Calculated properties

GGA-PBEsol predicts that Mg5Ag4Zn [P4/mmm, No. 123] has a V/N of 17.6 Å³/atom.